Simulation summary

Task: estimate the r2SCAN+rVV10 result for benzene adsorbed on bare Ru(0001) (coverage 0.99 per nm², intact) (remark: this method missed its lab check).
Answer: adsorption energy E$_{ads}$ (negative = exothermic) -2.77 eV

Task: estimate the HSE06-D3//r2SCAN+rVV10 result for tBuCOOH adsorbed on β-Si3N4(0001) with 6.0 NH2 and 6.0 NH per nm² (adsorbed as the whole molecule, 0.67 per square nanometre) (remark: not checked against measurements).
Answer: adsorption energy E$_{ads}$ (negative = exothermic) -0.86 eV

Task: estimate the r2SCAN+rVV10 result for GeH4 adsorbed on a free monolayer of MoS2 (coverage 0.72 per nm², intact) (remark: not checked against measurements).
Answer: adsorption energy E$_{ads}$ (negative = exothermic) -0.18 eV

Q: What does r2SCAN+rVV10//rev-vdW-DF2 give for cyclo[CH2CH2CH2CHCH] adsorbed on Si/Ti-terminated Ti5Si3(0001) (remark: the same calculation in rev-vdW-DF2 missed its lab check; run without spin, with rev-vdW-DF2's change with spin added; the program warned about an electronic state)?
A: The E$_{ads}$ (negative if bound) is -2.15 eV and the formation energy with CH$_4$(g) and H$_2$(g) as reference states is 3.27 eV.

Task: estimate the r2SCAN+rVV10//rev-vdW-DF2 result for O$_2$ adsorbed on δ-Ni$_2$Si(100) (b < a < c setting) with Ni termination (remark: the same calculation in rev-vdW-DF2 missed its lab check; some starts fell apart, so it may be short-lived).
Answer: E$_{ads}$ (negative if bound) -1.76 eV and formation energy with H$_2$O(g) and H$_2$(g) as reference states 3.21 eV

Q: What does rev-vdW-DF2 give for CO on CO-precovered Mo(110) (precoverage 7.1 nm⁻²) (surface cell area 1.12 nm²) (remark: this method missed its lab check on clean surfaces)?
A: The E$_{ads}$ (negative if bound) is -1.62 eV and the coverage-induced change in adsorption energy from the clean surface (positive if weaker) is 0.35 eV.

Q: What does HSE06-D3//r2SCAN+rVV10 give for GaMe3 adsorbed on bare β-Ga2O3(010) (adsorbed as the whole molecule, 0.73 per square nanometre) (remark: not checked against measurements; the surface is metastable, as it has a lower form; at best metastable, as a reacted form is lower in r2SCAN+rVV10)?
A: The adsorption energy E$_{ads}$ (negative = exothermic) is -1.46 eV.

Task: estimate the rev-vdW-DF2 result for InMe3 adsorbed on TiN(111), with a full layer of O in the places of the next N, and H on one O in three (adsorbed as the whole molecule, 1.08 per square nanometre) (remark: not checked against measurements; an idealized termination).
Answer: adsorption energy E$_{ads}$ (negative = exothermic) -1.04 eV